{"compound": "γ-Nb₄N₃(100)", "system": "10.9 Å film", "method": "PBEsol", "avg. NN distance rNN [Å]": 2.113, "extent of the slab's atomic coordinates along the surface normal [Å]": 9.034, "shortest nearest-neighbor distance [Å]": 2.036}
{"compound": "NbP(11-20)", "space_group": "P-6m2, hexagonal", "system": "6.6 Å film", "method": "PBEsol", "avg. NN distance rNN [Å]": 2.462, "extent of the slab's atomic coordinates along the surface normal [Å]": 4.921, "shortest nearest-neighbor distance [Å]": 2.434}